DFT results

Calculations on orthorhombic LaGaOS2 (space group Pbcm, No. 57) with r2SCAN shifted to the HSE06 gap yield an absorption threshold for vertical transitions at α = 1 μm⁻¹ of 3.44 eV, a computed absorption onset relative to the band gap of 0.40 eV, an absorption threshold for vertical transitions at α = 10 μm⁻¹ of 4.05 eV, a direct contribution to the absorption coefficient at 589 nm of 0.00 per μm and a theoretical maximum power conversion efficiency of a 0.5 μm thick solar cell from direct absorption of 2.2 %.
With r2SCAN shifted to the HSE06 gap, we obtain for rhombohedral MgHf(SO4)3 (space group R3c, No. 161) an absorption threshold for vertical transitions at α = 1 μm⁻¹ of 6.83 eV, a computed absorption onset relative to the band gap of 0.10 eV, an absorption threshold for vertical transitions at α = 10 μm⁻¹ of 7.06 eV, a direct contribution to the absorption coefficient at 589 nm of 0.00 per μm and a theoretical maximum power conversion efficiency of a 0.5 μm thick solar cell from direct absorption of 0.0 %.
Calculations on NaAuF4 (space group I4/mcm) with r2SCAN shifted to the HSE06 gap yield an absorption threshold for vertical transitions at α = 1 μm⁻¹ of 4.60 eV, a computed absorption onset relative to the band gap of 0.36 eV, an absorption threshold for vertical transitions at α = 10 μm⁻¹ of 6.37 eV, a direct contribution to the absorption coefficient at 589 nm of 0.00 per μm and a theoretical maximum power conversion efficiency of a 0.5 μm thick solar cell from direct absorption of 0.0 %.
Calculations on triclinic Gd3NCl6 (space group P-1, No. 2) with r2SCAN shifted to the HSE06 gap yield an absorption threshold for vertical transitions at α = 1 μm⁻¹ of 5.03 eV, a computed absorption onset relative to the band gap of 0.10 eV, an absorption threshold for vertical transitions at α = 10 μm⁻¹ of 5.18 eV, a direct contribution to the absorption coefficient at 589 nm of 0.00 per μm and a theoretical maximum power conversion efficiency of a 0.5 μm thick solar cell from direct absorption of 0.0 %.
Calculations on HfTiO4 (space group I41/a) with r2SCAN shifted to the HSE06 gap yield an absorption threshold for vertical transitions at α = 1 μm⁻¹ of 5.12 eV, a computed absorption onset relative to the band gap of 0.16 eV, an absorption threshold for vertical transitions at α = 10 μm⁻¹ of 5.39 eV, a direct contribution to the absorption coefficient at 589 nm of 0.00 per μm and a theoretical maximum power conversion efficiency of a 0.5 μm thick solar cell from direct absorption of 0.0 %.
Calculations on Ba2BiTaO6 (space group C2/m) with r2SCAN shifted to the HSE06 gap yield an absorption threshold for vertical transitions at α = 1 μm⁻¹ of 3.68 eV, a computed absorption onset relative to the band gap of 0.14 eV, an absorption threshold for vertical transitions at α = 10 μm⁻¹ of 4.24 eV, a direct contribution to the absorption coefficient at 589 nm of 0.00 per μm and a theoretical maximum power conversion efficiency of a 0.5 μm thick solar cell from direct absorption of 0.6 %.
Calculations on trigonal MnInPuCl6 (space group P-31c, No. 163) with r2SCAN+U+rVV10 shifted to the HSE06 gap yield an absorption threshold for vertical transitions at α = 1 μm⁻¹ of 3.90 eV, a computed absorption onset relative to the band gap of 0.74 eV, an absorption threshold for vertical transitions at α = 10 μm⁻¹ of 5.76 eV, a direct contribution to the absorption coefficient at 589 nm of 0.00 per μm and a theoretical maximum power conversion efficiency of a 0.5 μm thick solar cell from direct absorption of 0.5 %.
Calculations on hexagonal Sr7H12At2 (space group P-6, No. 174) with r2SCAN shifted to the HSE06 gap yield an absorption threshold for vertical transitions at α = 1 μm⁻¹ of 4.52 eV, a computed absorption onset relative to the band gap of 0.45 eV, an absorption threshold for vertical transitions at α = 10 μm⁻¹ of 4.78 eV, a direct contribution to the absorption coefficient at 589 nm of 0.00 per μm and a theoretical maximum power conversion efficiency of a 0.5 μm thick solar cell from direct absorption of 0.0 %.
Calculations on orthorhombic Sr3BiO3Cl3 (space group Pnma, No. 62) with r2SCAN shifted to the HSE06 gap yield an absorption threshold for vertical transitions at α = 1 μm⁻¹ of 5.23 eV, a computed absorption onset relative to the band gap of 0.02 eV, an absorption threshold for vertical transitions at α = 10 μm⁻¹ of 5.25 eV, a direct contribution to the absorption coefficient at 589 nm of 0.00 per μm and a theoretical maximum power conversion efficiency of a 0.5 μm thick solar cell from direct absorption of 0.0 %.
With r2SCAN shifted to the HSE06 gap, we obtain for orthorhombic HfO2 (space group Pmn21, No. 31) an absorption threshold for vertical transitions at α = 1 μm⁻¹ of 5.92 eV, a computed absorption onset relative to the band gap of 0.45 eV, an absorption threshold for vertical transitions at α = 10 μm⁻¹ of 6.75 eV, a direct contribution to the absorption coefficient at 589 nm of 0.00 per μm and a theoretical maximum power conversion efficiency of a 0.5 μm thick solar cell from direct absorption of 0.0 %.
With r2SCAN shifted to the HSE06 gap, we obtain for TlYP2S6 (space group P21) an absorption threshold for vertical transitions at α = 1 μm⁻¹ of 3.29 eV, a computed absorption onset relative to the band gap of 0.31 eV, an absorption threshold for vertical transitions at α = 10 μm⁻¹ of 3.83 eV, a direct contribution to the absorption coefficient at 589 nm of 0.00 per μm and a theoretical maximum power conversion efficiency of a 0.5 μm thick solar cell from direct absorption of 2.1 %.
With r2SCAN+rVV10 shifted to the HSE06 gap, we obtain for LiAlBr4 (space group P-42c) an absorption threshold for vertical transitions at α = 1 μm⁻¹ of 5.89 eV, a computed absorption onset relative to the band gap of 0.27 eV, an absorption threshold for vertical transitions at α = 10 μm⁻¹ of 6.45 eV, a direct contribution to the absorption coefficient at 589 nm of 0.00 per μm and a theoretical maximum power conversion efficiency of a 0.5 μm thick solar cell from direct absorption of 0.0 %.
Calculations on triclinic Hg3OCl2 (space group P-1, No. 2) with r2SCAN+rVV10 shifted to the HSE06 gap yield an absorption threshold for vertical transitions at α = 1 μm⁻¹ of 3.07 eV, a computed absorption onset relative to the band gap of 0.09 eV, an absorption threshold for vertical transitions at α = 10 μm⁻¹ of 3.19 eV, a direct contribution to the absorption coefficient at 589 nm of 0.00 per μm and a theoretical maximum power conversion efficiency of a 0.5 μm thick solar cell from direct absorption of 3.6 %.
Calculations on Ba2WO5 (space group Pnma) with r2SCAN shifted to the HSE06 gap yield an absorption threshold for vertical transitions at α = 1 μm⁻¹ of 4.35 eV, a computed absorption onset relative to the band gap of 0.08 eV, an absorption threshold for vertical transitions at α = 10 μm⁻¹ of 4.92 eV, a direct contribution to the absorption coefficient at 589 nm of 0.00 per μm and a theoretical maximum power conversion efficiency of a 0.5 μm thick solar cell from direct absorption of 0.0 %.
Calculations on Na5AlO4 (space group Pmmn) with r2SCAN shifted to the HSE06 gap yield an absorption threshold for vertical transitions at α = 1 μm⁻¹ of 4.54 eV, a computed absorption onset relative to the band gap of 0.47 eV, an absorption threshold for vertical transitions at α = 10 μm⁻¹ of 4.91 eV, a direct contribution to the absorption coefficient at 589 nm of 0.00 per μm and a theoretical maximum power conversion efficiency of a 0.5 μm thick solar cell from direct absorption of 0.0 %.
With r2SCAN+rVV10 shifted to the HSE06 gap, we obtain for orthorhombic NaScCl4 (space group Pbcn, No. 60) an absorption threshold for vertical transitions at α = 1 μm⁻¹ of 5.42 eV, a computed absorption onset relative to the band gap of 0.11 eV, an absorption threshold for vertical transitions at α = 10 μm⁻¹ of 5.50 eV, a direct contribution to the absorption coefficient at 589 nm of 0.00 per μm and a theoretical maximum power conversion efficiency of a 0.5 μm thick solar cell from direct absorption of 0.0 %.